Calculated properties

formula & symmetry & case & method & remark & result \\
\hline
nitrogen at the Σ7 (21$\bar{3}$0)[0001] symmetric tilt grain boundary in hcp ruthenium & - & solute concentration at the boundary of 1 atom/0.61 nm² & DFT (r2SCAN) & only its sign was checked against measurements; a lower, rearranged form isn't counted; the host has moments that may be an artifact & free-surface minus interface segregation energy per solute atom (Rice-Wang, negative = embrittling), with the solute at its as-cleaved surface site -0.55 eV; ΔW$_{sep}$ (solute at its as-cleaved surface site) -0.14 J/m^2 \\
anatase (titania) & - & defect pair of an interstitial H atom and F at the O position, charge +2, C1 but nearly Cs symmetry, local vibrational mode: the highest of 2, mainly a stretch of O-H & RPBE at r²SCAN's lattice & the defect's name may not fit its relaxed structure & harmonic vibrational frequency 3503 cm-1 \\
ordered Hf$_{0.5}$Zr$_{0.5}$O$_{2}$ & Pc & defect pair of C at the O position and C at the O position, polar orthorhombic host with alternating hafnium and zirconium (001) planes, +2 charge state, on two oxygen sites, one with 2 Hf neighbors at 2.04–2.13 Å and 1 Zr at 2.17 Å, one with 2 Hf at 2.04–2.14 Å and 1 Zr at 2.17 Å & DFT (r2SCAN) & such values missed their lab check & initial-state shift in O 1s core-electron binding energy (ΔCEBE) from its perfect-crystal value, for a single atom 5.2 Å from the defect center 0.47 eV \\
aqueous cleavage of the Si-N bond of Si(OH)2-NH in the ring Si(OH)2NH(SiH2NH)3 (a cluster model of silicon nitride) by F⁻ & - & extra explicit waters: 3, etchant: 1 M, mechanism: associative & PBE0-D3(BJ)/SMD//B3LYP-D4 & this method missed its lab check & Gibbs energy change ΔG for forming the prereaction complex from the separated reactants at 25 °C 17.3 kJ mol⁻¹; ΔG of TS1 for Si-F bond formation at 25 °C with respect to the separate reactants 44.9 kJ mol⁻¹; Gibbs free energy at 25 °C of adduct intermediate Int1 referenced to the infinitely separated reactants 35.3 kJ mol⁻¹; G$_{rel}$ of the 2nd TS (H transfer, 25 °C, reference: reactants at infinite separation) 76.2 kJ mol⁻¹; Gibbs energy ΔG of the 2nd intermediate (addition complex) relative to the infinitely separated reactants at 25 °C 75.4 kJ mol⁻¹; relative Gibbs energy of intermediate 3 (adduct, 25 °C, separated reactants = 0) 71.4 kJ mol⁻¹ \\
OH-terminated amorphous SiO$_{2}$ (4.1 OH nm⁻²) & - & reaction Mo(C6H6)2 → Mo(C6H6)* + C6H6, surface cell area 1.45 nm², p = 10 Pa & transition-state theory on optB88-vdW//r²SCAN+rVV10 & r2SCAN+rVV10 missed its lab check on sticking probabilities; a lower path may exist; a structure isn't fully relaxed; one patch of a glass that a learned potential made; the adsorbed product is no minimum; the products lie above the transition state; the slab has a lower form; with estimated vibrations & base-10 logarithm of the per-site net rate in s⁻¹ at 150 °C, assuming no competing reactions -21.1; base-10 logarithm of the per-site net rate in s⁻¹ at 250 °C, assuming no competing reactions -16.1; base-10 logarithm of the per-site net rate in s⁻¹ at 350 °C, assuming no competing reactions -13.1; base-10 logarithm of the per-site net rate in s⁻¹ at 450 °C, assuming no competing reactions -10.8 \\
gallium(III) nitride (GaN) & - & As at the N position, charge +1, spin 1/2, about C1 symmetry, nucleus: Ga with 4 N at 1.96 to 1.97 Å, 3.27 Å from the atom with the most spin & hybrid DFT (HSE06) & the sign means little, as η is near 1 & ⁶⁹Ga quadrupolar coupling constant C$_{Q}$ -3.77 MHz; asymmetry parameter η 0.96 \\
bare amorphous InGaZnO4 & - & surface In atom (bonded to 4 O, and to F of the adsorbate; 4.1 Å below the adsorbate-free surface's top heavy atom) beside reacted HF (split into F (on In and Zn) and H (on O)), coverage 0.86 per nm² & r²SCAN ΔSCF on r²SCAN+rVV10 geometries & its lab check passed, but had no case like this; one small patch, and a learned potential made the glass; its calibration, in a metal, may not carry over; other products may be lower & In 3d5/2 core ionization energy (relative to the vacuum level of the surface with no adsorbate, calibrated using one experimental peak) 450.76 eV \\
polar orthorhombic (Pca21) HfO$_{2}$ & - & (011) thin film under +1% biaxial strain & DFT-PBEsol & not checked against measurements & calculated energy gap 4.36 eV \\
the gas-phase reaction [Zn(acac)2]2 → 2 Zn(acac)2 & - & acac: acetylacetonato & ωB97M(2)//PBE0-D3(BJ) & not checked against measurements; the dimer is a loose pair & reaction enthalpy for dissociation at 298 K 57.8 kJ mol⁻¹ \\
Ta3N5 & Cmcm & Ge on Ta's site, on the 8f site with 6 N neighbours at a mean 2.09 Å & DFT (r2SCAN) & this charge state isn't settled & QTAIM charge of the Ge atom with the defect in the +3 charge state 2.21 e; QTAIM charge of the Ge atom with the defect in the +2 charge state 2.20 e; QTAIM charge of the Ge atom with the defect in the -1 charge state 2.15 e \\
the gas-phase dissociative ionization e⁻ + BH3(PMe3) → BH3⁺ + PMe3 + 2 e⁻ & - & - & CCSD(T)//ωB97X-D3(BJ) & not checked against measurements & thermochemical threshold E$_{th}$(0 K) 13.59 eV \\
amorphous phase of In-Ga-Zn-O with 1:4:1 cation stoichiometry & - & H atom (neighbours Ga at 1.57 Å (which has 4 O); nearest O at 2.56 and 2.74 Å; H at 2.10 Å) at an O vacancy holding two H (charge 0; as two H on metals; the missing O was bonded to 1 In and 2 Ga; nearest metals Ga at 2.1 Å, Ga at 2.4 Å, In at 2.5 Å, Ga at 2.9 Å and Ga at 3.3 Å) & LAK on r²SCAN geometries & such values missed their lab check, which had only other elements; a learned potential made the glass & ²H C_Q 0.072 MHz; electric field gradient asymmetry parameter 0.08 \\